{"compound": "orthorhombic Sr₂ZnBi₂", "space_group": "Ibam", "system": "La(Sr), La doping level: 25%", "method": "LDA", "remark": "doubtful", "DOS within ~0.4 eV of E_F [states/eV per atom]": 0.300}
{"compound": "PtNiSi2", "system": "(110) film, about 9 Å thick, with Ir for the outermost Ni", "method": "PBEsol", "mean nearest-neighbor separation [Å]": 2.352, "thickness t measured between outermost atomic centres [Å]": 7.236, "nearest-neighbour distance from a substitution site to the rest of the slab [Å]": 2.347}
{"compound": "Cu4Al3", "space_group": "R-3m", "system": "(11-20) surface, 4.0 Å film", "method": "PBE", "remark": "doubtful: it includes the strain energy of another functional's geometry", "surface formation energy [J/m^2]": 1.4}
{"compound": "monoclinic SnGe₂Se₃", "space_group": "Cm", "method": "PBEsol", "E_f [eV/atom]": -0.3}
{"compound": "Hg2P3Cl", "space_group": "C2/c", "method": "PBEsol", "shortest interatomic distance [Å]": 2.195}
{"compound": "rhombohedral Zr₃CN", "space_group": "R3c", "system": "neutral Oᵢ, 30-atom host supercell", "method": "PBE", "greatest distance moved by any host atom [Å]": 0.110}
{"compound": "(1 0 0) tetragonal zirconia surface", "space_group": "P4₂/nmc", "system": "t_film = 7.2 Å", "method": "PBEsol", "surface formation energy [J/m^2]": 1.1, "experiment": "ZrO2 (tetragonal, P42/nmc): mean surface energy 0.9 J/m² (nanostructure, surface enthalpy, nanocrystalline samples, area from XRD crystallite size, oxide melt solution calorimetry)"}
{"compound": "rhombohedral Th₂Sn₃Bi₃", "space_group": "R3̄m", "system": "Sb(Sn), site fraction 1/12", "method": "PBEsol", "DOS within ~0.4 eV of E_F [states/eV per atom]": 0.586}
{"compound": "(1 0 0) orthorhombic HfSnO₄ surface", "space_group": "Cmmm", "system": "t_film = 10.2 Å", "method": "PBEsol", "valence band maximum below the vacuum level [eV]": 7.3}
{"compound": "(1 0 1) tetragonal BaCo₂As₂ surface", "space_group": "I4/mmm", "system": "t_film = 11.0 Å", "method": "PBEsol", "remark": "doubtful", "net magnetization [μB per atom]": 0.0}
{"compound": "diniobium carbide", "system": "film with its surfaces parallel to the (101̄0) planes, thickness ≈ 11 Å, Ti substituted for the outermost Nb", "method": "LDA", "workfunction [eV]": 3.2}
{"compound": "Ti2CoAl3", "space_group": "P4mm", "system": "(110) surface, 4.1 Å film", "method": "PBEsol", "mean nearest-neighbor separation [Å]": 2.510, "film thickness measured between the outermost atomic centers [Å]": 2.828, "shortest interatomic distance [Å]": 2.355}